formula & system & functional & remark & isotropic hyperfine parameter a for ²⁷Al [MHz] & b(²⁷Al) = (A∥ − A_iso)/2 [MHz] \\
\hline
AlN & substitutional W impurity at the Al site, charge +2, spin 1/2, about Cs symmetry, nucleus: Al with 4 N at 1.85 to 1.94 Å, 3.21 Å from the atom with the most spin, mean of 2 alike & DD-PBE0 on HSE06 geometries & the isotropic part lacks core polarization & 23.5 & 2.20 \\
corundum (Al2O3) & pair made of a substitutional Zr impurity at the Al site and a substitutional Ca impurity at the Al site, charge +1, spin 1/2, about C1 symmetry, nucleus: Al with 6 O at 1.80 to 2.01 Å, 1.97 Å from the atom with the most spin & r2SCAN on HSE06 geometries & the isotropic part lacks core polarization & -13.6 & -0.53 \\